First-principles data

crystal & space group & functional & bulk modulus [GPa] \\
\hline
beryllium silver chloride BeAg₂Cl₄ & I4̄2m, No. 121 & GFN1-xTB (tight binding) & 26 \\
Nb-Mo-Co compound Nb₃MoCo₃ & P6mm, No. 183 & r2SCAN & 234 \\
Y3Sc2 & C2/c & PBEsol & 47 \\
Ba₂SrAu₃Zn₆Ga₃ & Fmm2, No. 42 & MACE-MPA-0 (machine-learned potential) & 48 \\
Sc-Mo-Al-In compound ScMo₂Al₂In₂ & Imm2, No. 44 & HISS & 142 \\
La-Rh-Ni-Al compound LaRhNiAl₂ & P4/nmm, No. 129 & PBEsol & 111 \\
Ba2AuAs & Immm & r2SCAN & 39 \\
Ca-In-Ga compound Ca₅InGa₂ & I4/mcm, No. 140 & PET-MAD-S 1.6 (machine-learned potential) & 30 \\